DFT results

orthorhombic Ga3AlN2P2 (Amm2, #38), Ge dopant on a Ga site (Ge_Ga) (site 1 of 2), substituted fraction x = 1/18 / SCAN+rVV10 (remark: doubtful: it includes the strain energy of another functional's geometry) / energy of substitution: 1.1 eV
orthorhombic ZrTiV4N2 (Imma, #74) / PET-OMat-S (machine-learned potential) / S-wave velocity of the polycrystalline material: 3.490 km s⁻¹ / Debye temperature from elastic wave velocities: 501.4 K
tetragonal Mg2Pt9Sb (P4/mmm, #123), Cd dopant on a Mg site (Cd_Mg), substituted fraction x = 1/8 / AM05 (remark: doubtful: it includes the strain energy of another functional's geometry) / energy of substitution: 1.6 eV
Pt2NiAg, (11-20)-oriented film, around 8 Å in thickness / HSE / computed band gap E_g: 0.0 eV
Pt3Cu2 (P-3m1), (10-10) surface, 9.4 Å film / r²SCAN / electronic density of states near the Fermi level (within about 0.2 eV): 0.853 states/eV per atom
BaRu2As2, (101)-oriented film, thickness ≈ 8 Å, indices referred to the ordered cell, P substituted for the outermost As / r²SCAN / electron work function: 4.0 eV
tetragonal MgCdS2 (100) surface (P-4m2, #115), 6.1-Å-thick slab / r²SCAN+D4 / CBM depth below vacuum: 3.5 eV
tetragonal Ti2TaNbC4 (I4/mmm, #139), P dopant on a C site (P_C) (next to 2 Nb, 2 Ta and 2 Ti), substituted fraction x = 1/16 / DFT-LDA (remark: doubtful: it includes the strain energy of another functional's geometry) / energy of substitution: 1.8 eV
trigonal MoP (P3m1, #156), K dopant on a Mo site (K_Mo), substituted fraction x = 1/18 / HSE / energy of substitution: 5.9 eV
cubic Sr3LaFe4O12 (Im-3m, #229), neutral C at an interstitial site (C_i), 40-atom simulation cell, with respect to the elemental phases / mBEEF (remark: doubtful: it includes the strain energy of another functional's geometry) / energy of formation: 1.8 eV
BaSrCdAs2 (Cmc21), (100) surface, 9.0 Å film / r²SCAN / ionization energy: 3.7 eV
tetragonal Hf2VPd9 (P4/mmm, #123), neutral vanadium antisite on the Pd site (site 1 of 4), 24-atom simulation cell, with respect to the elemental phases / r²SCAN (remark: doubtful) / energy of formation: 1.0 eV
NbNiSi2 (P4/nmm), neutral Si vacancy (4-fold site), 32-atom cell / HSE / electronic density of states near the Fermi level (within about 0.4 eV): 0.335 states/eV per atom / spin polarisation of the electronic states near the Fermi level: -7.03 % / total magnetization of the cell: 4.019 μB / largest on-site spin moment: 0.530 μB
Ta2Ru (I4/mmm), (001) surface, 9.7 Å film / GGA-PBEsol / electronic density of states near the Fermi level (within about 0.2 eV): 1.352 states/eV per atom
GaAl2BP4 (P3m1), neutral Ga-on-P antisite (next to 1 B), 32-atom cell / HSE (remark: doubtful) / total magnetization of the cell: 0.500 μB / largest on-site spin moment: 0.103 μB
orthorhombic B4P3Sb (Amm2, #38), neutral F at an interstitial site (F_i), 64-atom simulation cell, with respect to the elemental phases / r²SCAN+rVV10 / energy of formation: 0.7 eV